DFT results

We ran HSE06 on monoclinic HgIn₂SnI₄ [C2/m, monoclinic] and found that its calculated direct band gap is 1.51 eV, its calculated fundamental gap including spin–orbit effects is 1.15 eV and its calculated smallest same-k valence-to-conduction gap with SOC is 1.39 eV. When orthorhombic SrCaHgP₂ [Cmc2₁, orthorhombic] is calculated with HSE06, the calculated band gap Eg is 1.20 eV. When tetragonal Ag₂AuIn [I4̄m2, tetragonal] is calculated with r²SCAN, the ρλ product along the least favorable axis is 9.84 ×10⁻¹⁶ Ω m². When hexagonal HoCuGe [P6₃/mmc, hexagonal] is calculated with r²SCAN (remark: metallic, and in good metals electrons carry most of the heat), the B/G is 1.60, the longitudinal sound velocity is 4.52 km s⁻¹, the transverse elastic wave velocity vt is 2.64 km s⁻¹, the average acoustic velocity is 2.93 km s⁻¹, the Debye temperature is 328 K and the glass limit of κ_lat is 0.77 W/mK. We ran r²SCAN on monoclinic Am₅CmN₆ [C2/m, monoclinic] and found that its calculated band gap Eg is 0.00 eV. We ran r²SCAN+rVV10 on rhombohedral PbGe₂I₆ [R3̄m, rhombohedral] and found that its in-plane (ab) hole effective mass is 2.1 mₑ and its hole eff. mass (c direction) is 2.0 mₑ. When MgGaF6 [Fm-3m] is calculated with r²SCAN, the minimum Ga–F interatomic distance is 1.88 angstrom and the minimum Mg–F interatomic distance is 1.96 angstrom. We ran r²SCAN shifted to the HSE06 gap + SOC on trigonal WMoTe₃Se [P3m1, trigonal] and found that its refractive index at 589 nm (E ⊥ c) is 4.65 and its nc(589 nm) is 3.82.